First-principles data

- pair of neutral Sn and Au atoms in vacuum, lowest of the calculated electronic states: scalar-relativistic r2SCAN ε_HOMO(R = 0.9 Å) -5.71 eV, ε_HOMO(R = 1 Å) -6.01 eV, ε_HOMO(R = 1.1 Å) -5.39 eV, ε_HOMO(R = 1.2 Å) -4.52 eV, ε_HOMO(R = 1.3 Å) -5.29 eV, ε_HOMO(R = 1.4 Å) -4.95 eV
- an isolated pair of neutral Na and Cd atoms, lowest electronic state found: scalar-relativistic r2SCAN ε_HOMO(R = 3 Å) -3.03 eV
- pair of neutral Ne and Kr atoms in vacuum, lowest of the calculated electronic states: scalar-relativistic r2SCAN ε_HOMO(R = 0.45 Å) -4.54 eV, ε_HOMO(R = 0.5 Å) -4.60 eV, ε_HOMO(R = 0.6 Å) -4.29 eV, ε_HOMO(R = 0.7 Å) -4.05 eV, ε_HOMO(R = 0.8 Å) -3.91 eV, ε_HOMO(R = 0.9 Å) -3.80 eV
- pair of neutral He and Br atoms in vacuum, lowest of the calculated electronic states: scalar-relativistic r2SCAN ε_HOMO(R = 0.07 Å) -2.40 eV, ε_HOMO(R = 0.1 Å) -2.39 eV, ε_HOMO(R = 0.125 Å) -2.38 eV, ε_HOMO(R = 0.15 Å) -2.38 eV, ε_HOMO(R = 0.2 Å) -2.37 eV, ε_HOMO(R = 0.25 Å) -2.38 eV